orthorhombic TiTaB₄ (space group Immm, orthorhombic) was studied in r²SCAN, where its mean Bader charge (Ti) equals 1.50 e, its mean Bader charge (Ta) equals 1.55 e and its mean Bader charge (B) equals -0.76 e.
Within r2SCAN+rVV10, monoclinic BaAgTeSe₃ (space group P2₁/m, monoclinic) is found to have a plasma frequency of 2.39 eV, a rms Fermi velocity of 5.44 ×10⁵ m/s, a resistivity times mean free path of 52.9 ×10⁻¹⁶ Ω m², a lowest plasma frequency of 0.56 eV, a highest plasma frequency of 4.02 eV and a resistivity times mean free path along best axis of 20.0 ×10⁻¹⁶ Ω m².
Within HSE06, trigonal NiAlIrO₆ (space group P3̄1c, trigonal) is found to have a sizes of the largest moments within atomic spheres (Ni) of 1.66 μB and a sizes of the largest moments within atomic spheres (Ir) of 0.78 μB.
rhombohedral YRh₄GaSn₂ (space group R3̄m, rhombohedral) was studied in r²SCAN, where its reflectance (450 nm) equals 47 %, its reflectance (550 nm) equals 45 %, its reflectance (633 nm) equals 48 % and its reflectance (650 nm) equals 50 %.
trigonal InZrS₂ (space group P3̄m1, trigonal) was studied in r²SCAN, where its reflectance (450 nm) equals 41 %, its reflectance (550 nm) equals 25 %, its reflectance (633 nm) equals 20 % and its reflectance (650 nm) equals 28 %.
orthorhombic LiMnHfS₄ (space group Imma, orthorhombic) was studied in r²SCAN, where its distance to the next valence band of its spin equals 0.28 eV.
Within r²SCAN, monoclinic Ba₃IrC₄ (space group C2/m, monoclinic) is found to have an absorption of a small sphere in water (400 to 700 nm) of 17 μm²/μm³ and an absorption of a small sphere in water (700 to 1350 nm) of 3.9 μm²/μm³.
Sr2InTeO6 (space group P21/c) was studied in r²SCAN, where its mean Bader basin volume (Sr) equals 16.5 Å³, its mean Bader basin volume (In) equals 11.8 Å³, its mean Bader basin volume (Te) equals 10.6 Å³ and its mean Bader basin volume (O) equals 14.0 Å³.
orthorhombic ScNbAs (space group Pnma, orthorhombic) was studied in r²SCAN, where its resistivity times mean free path along worst axis equals 38.1 ×10⁻¹⁶ Ω m².
Within r²SCAN, tetragonal SrRuZn₂Ga (space group P4/mmm, tetragonal) is found to have a shear modulus of 27.0 GPa, a Young's modulus of 72.7 GPa, a Poisson ratio of 0.34, a density of 5.88 g/cm³, a hydrostatic bulk modulus of 77.2 GPa and a universal anisotropy index of 14.
Within r²SCAN, cubic Ra₂EuSbO₆ (space group Fm3̄m, cubic) is found to have a volume of 15.9 Å³/atom.
monoclinic La₂OS₂ (space group P2₁/c, monoclinic) was studied in r²SCAN, where its bulk modulus equals 81 GPa.